DFT results

CeMnGe (P4/nmm) by PBEsol → energy to lift an f electron into the empty bands, in the Hubbard-I limit 1.4 eV
CsNdTe2 (R-3m) by PBEsol → energy to lift an f electron into the empty bands, in the Hubbard-I limit 6.2 eV
La3Ni4Sm (P3m1, No. 156) by PBEsol → energy to lift an f electron into the empty bands, in the Hubbard-I limit 5.5 eV